r²SCAN+rVV10 run on Y-substituted wurtzite AlN (8.33% cation-site substitution), (0001) film with εxx = εyy = +3% in the film plane, one Al44Y4N48 SQS supercell, all dipoles reversed together via the layered hexagonal structure finished: spontaneous polarisation along c, taken as half the switched charge = 111.9 μC/cm², mean anion displacement relative to the cations = 1.033 Å, average dynamical charge per anion along the switching path = -3.06 e